Compound; System; Functional; Remark; Result
breakup of surface-bound CH₃C(C)CHC(C)CH₃ into adsorbed CH₃C(C)CH and CH₃CC fragments on the (0001) face of ruthenium already carrying 2.0 CN per square nanometer; surface cell area 1.02 nm²; r²SCAN+rVV10//rev-vdW-DF2; the same calculation in rev-vdW-DF2 missed its lab check on clean surfaces' barriers; "ETS − EIS, with the adsorbed reactant as initial state 1.52 eV; Ea,rev (from separately adsorbed products) 1.04 eV; ETS(covered) − ETS(clean), both relative to the gas phase 0.06 eV"
the reaction MoO* → Mo* + O* on Mo(321); -; RPBE//rev-vdW-DF2; -; ETS − EIS, with the adsorbed reactant as initial state 0.55 eV